Simulation summary

1. HgRuF6 (P-1): HSE calculated lowest direct bandgap 2.10 eV
2. Mg2TiSnO6 (R3): HSE calculated lowest direct bandgap 5.03 eV, calculated band gap including spin-orbit coupling 4.88 eV, calculated direct band gap with SOC 5.03 eV
3. LiLaW2O8 (P-1): HSE calculated lowest direct bandgap 5.14 eV, calculated band gap including spin-orbit coupling 5.03 eV, calculated direct band gap with SOC 5.11 eV
4. Li4RhSnO6 (C2): HSE calculated lowest direct bandgap 1.87 eV